DFT results

In3Al2N5 (space group R3m) | r2SCAN meta-GGA | density: 5.773 g/cm³ | mean distance to the nearest neighbour: 2.005 Å | lattice constant a: 3.349 Å | lattice constant c: 41.63 Å | mean distance from the N site to its 4 nearest neighbours: 2.064 Å
Cr4Ga (space group I4/m) | r2SCAN meta-GGA | density: 7.820 g/cm³ | mean distance to the nearest neighbour: 2.449 Å | mean distance from Ga to its 14 nearest neighbours: 2.666 Å
Sc4Hf2AlInC2 (space group I4/mmm) | r2SCAN meta-GGA | density: 6.421 g/cm³ | mean distance to the nearest neighbour: 2.434 Å | lattice constant a: 6.357 Å | lattice constant c: 8.994 Å | mean distance from In to its 12 nearest neighbours: 3.179 Å | mean distance from Al to its 12 nearest neighbours: 3.179 Å
tetragonal AsBiCa2K2 (space group P4mm, tetragonal) | r2SCAN meta-GGA | density: 3.308 g/cm³ | mean distance to the nearest neighbour: 3.178 Å | mean distance from As to its 5 nearest neighbours: 3.083 Å | mean distance from Bi to its 5 nearest neighbours: 3.237 Å
cubic K2LiSb (space group F-43m, cubic) | HSE06 hybrid DFT | density: 2.810 g/cm³ | mean distance to the nearest neighbour: 3.411 Å | lattice constant a: 7.878 Å | mean distance from the K site to its 8 nearest neighbours: 3.411 Å
trigonal Cs6OPo2 (space group P-3m1, trigonal) | r2SCAN meta-GGA | density: 5.061 g/cm³ | mean distance to the nearest neighbour: 3.128 Å | lattice constant a: 8.323 Å | lattice constant c: 6.735 Å | mean distance from the Cs site to its first shell of neighbours: 2.877 Å
rhombohedral CuO3Y (space group R-3c, rhombohedral) | r2SCAN meta-GGA | density: 6.274 g/cm³ | mean distance to the nearest neighbour: 1.998 Å | lattice constant a: 5.417 Å | lattice constant c: 12.53 Å | mean distance from Y to its 9 nearest neighbours: 2.514 Å
tetragonal AgCo4CuNi6 (space group I4/mmm, tetragonal) | r2SCAN meta-GGA | density: 9.384 g/cm³ | mean distance to the nearest neighbour: 2.452 Å | lattice constant a: 3.526 Å | lattice constant c: 21.62 Å | mean distance from Cu to its 12 nearest neighbours: 2.593 Å | mean distance from Ag to its 12 nearest neighbours: 2.593 Å